Calculated properties

compound	case	method	remark	thermochemical onset at 0 K [eV]
gas-phase dissociative electron attachment e⁻ + BMe2(SiMe3) → BMe(SiMe3) + CH3⁻	-	PBE0-D3(BJ)//ωB97X-D3(BJ)	not checked against measurements	4.21
the gas-phase dissociative ionization e⁻ + Co(CF3)(CO)3 → Co(CF3)(CO)2 + CO⁺ + 2 e⁻	-	B2GP-PLYP-D3(BJ)//ωB97X-D3(BJ)	not checked against measurements; a ground state's spin is unsure	15.88
gas-phase dissociative electron attachment e⁻ + MnCp(CO)2(NH3) → Mn(CO)2(NH3) + Cp⁻	-	r2SCAN-D4//ωB97X-D3(BJ)	not checked against measurements; the double hybrid and the other functionals disagree	2.45
gas-phase dissociative ionization of the SbCl3–tetrahydrofuran complex to the THF radical cation, neutral SbCl3 and 2 electrons	thf: tetrahydrofuran	CCSD(T)//ωB97X-D3(BJ)	not checked against measurements	9.86
gas-phase dissociative electron attachment e⁻ + SiEt(OMe)3 → SiEt(OMe)2⁻ + OCH3	-	CCSD(T)//ωB97X-D3(BJ)	not checked against measurements	4.12
gas-phase dissociative electron attachment e⁻ + SiCl2(NHtBu) → SiCl(NHtBu)⁻ + Cl	-	CCSD(T)//ωB97X-D3(BJ)	not checked against measurements	2.44
gas-phase dissociative ionization e⁻ + Bi(NMe2)2 → Bi(NMe2) + NMe2⁺ (rearranged) + 2 e⁻	-	CCSD(T)//ωB97X-D3(BJ)	not checked against measurements; a ground state's spin is unsure	7.18
reaction CoI(CO)3(g) + e⁻ → CoI(CO)2⁻(g) + CO⁺(g) + e⁻	-	CCSD(T)//ωB97X-D3(BJ)	not checked against measurements; some of this molecule's thresholds have a large triples correction; a ground state's spin is unsure	12.97
gas-phase ion-pair formation e⁻ + BCl(NMe2)2 → BCl(NMe2)⁻ + NMe2⁺ (rearranged) + e⁻	-	B2GP-PLYP-D3(BJ)//ωB97X-D3(BJ)	not checked against measurements	10.00
gas-phase dissociative ionization e⁻ + WO2(NMe2) → WO2 + NMe2⁺ (rearranged) + 2 e⁻	-	PBE0-D3(BJ)//ωB97X-D3(BJ)	not checked against measurements	10.19
the gas-phase dissociative ionization e⁻ + Nb(iPr)Cl4 → NbCl4⁺ + iPr + 2 e⁻	-	ωB97M-V//ωB97X-D3(BJ)	not checked against measurements	9.25
the gas-phase dissociative ionization e⁻ + Mn(CF3)(CO)4 → Mn(CF3)(CO)3 + CO⁺ + 2 e⁻	-	PBE0-D3(BJ)//ωB97X-D3(BJ)	not checked against measurements	15.51
gas-phase dissociative ionization e⁻ + ZrH(iPr)3 → Zr(iPr)3 + H⁺ + 2 e⁻	-	ωB97M-V//ωB97X-D3(BJ)	not checked against measurements	16.76
gas-phase reaction SeH(hmds) + e⁻ → SeH⁻ + hmds	hmds: bis(trimethylsilyl)amido	B2GP-PLYP-D3(BJ)//ωB97X-D3(BJ)	not checked against measurements	0.55
gas-phase ion-pair formation e⁻ + ScPhCl2 → ScCl2⁺ + Ph⁻ + e⁻	-	PBE0-D3(BJ)//ωB97X-D3(BJ)	not checked against measurements	9.55
gas-phase dissociative electron attachment e⁻ + Nb(tBu)F4 → Nb(tBu)F3 + F⁻	-	PBE0-D3(BJ)//ωB97X-D3(BJ)	not checked against measurements	1.98
gas-phase dissociative ionization e⁻ + MnCp(CO)(N2) → Mn(CO)(N2) + Cp⁺ + 2 e⁻	-	PBE0-D3(BJ)//ωB97X-D3(BJ)	not checked against measurements; a ground state's spin is unsure	11.46
gas-phase dissociative ionization e⁻ + ZrH(iPr)3 → ZrH(iPr)2 + iPr⁺ + 2 e⁻	-	r2SCAN-D4//ωB97X-D3(BJ)	not checked against measurements	9.94
gas-phase ion-pair formation e⁻ + SbMe2(NHtBu) → SbMe2⁻ + NHtBu⁺ (rearranged) + e⁻	-	CCSD(T)//ωB97X-D3(BJ)	not checked against measurements	6.73
e + PCl2(NiPr2) → Cl + PCl(NiPr2)+ + 2e (dissociative ionization, gas phase)	-	r2SCAN-D4//ωB97X-D3(BJ)	not checked against measurements	9.85
the gas-phase ion-pair formation e⁻ + TiH(vinyl)3 → Ti(vinyl)3⁺ + H⁻ + e⁻	-	ωB97M-V//ωB97X-D3(BJ)	not checked against measurements	7.83
gas-phase dissociative ionization e⁻ + TiCl3(dmae) → TiCl3 + dmae⁺ (rearranged) + 2 e⁻	dmae: 2-dimethylaminoethoxo	PBE0-D3(BJ)//ωB97X-D3(BJ)	not checked against measurements	9.07
the gas-phase dissociative ionization e⁻ + SbCl2(NiPr2) → SbCl(NiPr2)⁺ + Cl + 2 e⁻	-	ωB97M-V//ωB97X-D3(BJ)	not checked against measurements	10.17
the gas-phase dissociative ionization e⁻ + Ti(NMe2)(OH)3 → Ti(NMe2)(OH)2⁺ + OH + 2 e⁻	-	CCSD(T)//ωB97X-D3(BJ)	not checked against measurements	11.16
gas-phase dissociative electron attachment e⁻ + SiF2(OtBu) → SiF(OtBu)⁻ + F	-	CCSD(T)//ωB97X-D3(BJ)	not checked against measurements	4.61
e⁻ + Sb(tBu)Cl2 → SbCl2 + tBu⁺ + 2 e⁻ (gas-phase DI)	-	PBE0-D3(BJ)//ωB97X-D3(BJ)	not checked against measurements	8.88
the gas-phase dissociative ionization e⁻ + Sc(NMe2)3 → Sc(NMe2)2 + NMe2⁺ (rearranged) + 2 e⁻	-	PBE0-D3(BJ)//ωB97X-D3(BJ)	not checked against measurements	9.45
gas-phase dissociative ionization of GaCl2[N(SiMe3)2] by electron impact into GaCl2⁺, neutral N(SiMe3)2 and 2 electrons	hmds: bis(trimethylsilyl)amido	B2GP-PLYP-D3(BJ)//ωB97X-D3(BJ)	not checked against measurements	12.24
gas-phase dissociative electron attachment e⁻ + VHEt3 → VHEt2 + C2H5⁻	-	r2SCAN-D4//ωB97X-D3(BJ)	not checked against measurements	2.24
the gas-phase ion-pair formation e⁻ + Pt(MeCp)HMe2 → Pt(MeCp)Me2⁺ + H⁻ + e⁻	-	PBE0-D3(BJ)//ωB97X-D3(BJ)	not checked against measurements	8.83
gas-phase ion-pair formation e⁻ + Mg(OH)(acac) → Mg(acac)⁺ + OH⁻ + e⁻	acac: acetylacetonato	PBE0-D3(BJ)//ωB97X-D3(BJ)	not checked against measurements	9.12
gas-phase dissociative ionization e⁻ + La(NEtMe)2(OH) → La(NEtMe)(OH)⁺ + NEtMe + 2 e⁻	-	r2SCAN-D4//ωB97X-D3(BJ)	not checked against measurements	7.78